Computed values

LaTiCu2Ga (I-4m2) by hybrid DFT (HSE06) → elastic constant C33 114.9 GPa, elastic constant C44 42.92 GPa, Poisson's ratio (Hill average) 0.326, longitudinal speed of sound in a polycrystal 4.413 km/s, transverse speed of sound in a polycrystal 2.241 km/s, elastic Debye temperature 280.5 K
ordered BeGeP1.5As0.5 (#5) by hybrid DFT (HSE06) → formation energy -0.32 eV per atom
Sc2S2Se (#166) by r²SCAN+rVV10+SOC → calculated band gap 2.02 eV
Mg3HgRhNi (C2) by DFT-PBEsol → bulk modulus 67 GPa
AlIn3 (P63/mmc) by vdW-DF-C09 → density of states within about 0.4 eV of the Fermi level 0.467 states/eV per atom
FeSi-type ReSi by DFT-PBEsol (remark: without LO-TO splitting) → highest zone-center phonon frequency 448 cm⁻¹
Rb2VCl3F (#71) by SCAN+rVV10 (remark: not the ground state) → largest spin moment on one atom 2.659 μB
RbAuC2 (#123), -4.5% uniaxial deformation along [001] by DFT-PBEsol → lowest optical phonon at the zone centre (negative if imaginary) 32.50 cm⁻¹, mean electronic relative permittivity 4.775, long-wavelength refractive index (mean over directions) 2.185